r2SCAN predicts that the monoclinic MnFe6Co2 (421) surface [#12] has a work function Φ of 3.77 eV.
r2SCAN predicts that the orthorhombic BiSc5Se4 (001) surface [#71] has a work function Φ of 3.96 eV.
r2SCAN gives the orthorhombic Hf3CoRh2Bi3 (011) surface [#62] a work function Φ of 3.41 eV.
r2SCAN gives the tetragonal Mg2Ga4Sn (301) surface [#139] a work function Φ of 4.08 eV.
r2SCAN predicts that the monoclinic LiGe (110) surface [#10] has a work function Φ of 3.84 eV.
r2SCAN+rVV10 gives the monoclinic YHf3S6 (10-1) surface [#12] a work function Φ of 3.79 eV.
r2SCAN predicts that the hexagonal CoIrAl6 (11-26) surface [#187] (without spin polarization) has a work function Φ of 4.53 eV.
r2SCAN predicts that the tetragonal SrAu2Sn2 (112) surface [#129] has a work function Φ of 3.95 eV.